First-principles data

Task: estimate the r2SCAN+D3(BJ) result for a (110)-oriented surface of B3 AlP (15.5 Å thick).
Answer: electron affinity 4.47 eV

Q: What does DFT (PBE) give for the (100) surface of monoclinic Y2O3 (space group C2/m) (11.3 Å film)?
A: The electron affinity is 1.22 eV.
Measurements on Y2O3 (Ia-3) find an electron affinity of 1.84 eV.

Q: What does DFT-LDA give for a 2D sheet of monoclinic AuAsP<sub>2</sub>Se<sub>7</sub> (space group C2, No. 5) (layer number N = 1) (remark: doubtful)?
A: The electron affinity is 4.58 eV.

Task: estimate the PBE0@PBE result for a (11-20)-oriented surface of trigonal ordered Ga<sub>0.5</sub>Al<sub>0.5</sub>N (space group P3m1, No. 156) (4.7 Å thick).
Answer: electron affinity 3.12 eV

Task: estimate the PBE0@PBE result for a (0001)-oriented surface of β-Si<sub>3</sub>N<sub>4</sub> (5.8 Å thick).
Answer: electron affinity 2.99 eV
In the lab, Si3N4 (amorphous) shows an electron affinity of 2 eV.

Q: What does revPBE+D3(BJ) give for a sheet of In2SeS (space group P-3m1) (1 layer) (remark: doubtful)?
A: The electron affinity is 4.18 eV.

Task: estimate the HSE03 result for antimony at the tellurium position in a sheet of Y<sub>2</sub>Te<sub>2</sub>Se (1 out of 14) (remark: doubtful).
Answer: electron affinity 5.45 eV

Q: What does DFT (PBE) give for a (010)-oriented surface of monoclinic ordered Hf<sub>0.5</sub>Zr<sub>0.5</sub>O<sub>2</sub> (space group Pc, No. 7) (15.7 Å thick)?
A: The electron affinity is 3.48 eV.